The etch step (*Si)2(*SiF)SiF + H2O(g) + H2O(g) → (*Si)2(*SiF)Si(OH) + HF(g) + H2O(g) (H2O replacing F, with a second H2O as the proton's relay) on (2×1) Si(100) with one fluorine atom chemisorbed on each atom of the surface dimers (cell area 1.18 nm²) was studied in r2SCAN+rVV10 (remark: not checked against measurements), where its co-adsorption energy of the two reactant molecules (negative if bound) equals -1.19 eV, its overall reaction energy (isolated reactants to isolated products) equals 0.29 eV, its ΔE (separated reactants → adsorbed products) equals -0.96 eV and its combined desorption energy of the two volatile products equals 1.24 eV.